Calculated properties

compound; symmetry; system; method; remark; result
quartz (SiO2); P3221; point defect Re_Si, net spin moment: 1 μB for charge +2, 2 μB for charge +1; HSE06; such values missed their lab check; FWHM at 0 K of the luminescence from electron capture by a centre of charge +2 0.64 eV
W; Pm-3n; Cu migration by the interstitial mechanism; optB86b-vdW on r2SCAN geometries; the same calculation in r2SCAN missed its lab check; highest saddle-point energy relative to the substitutional solute 5.17 eV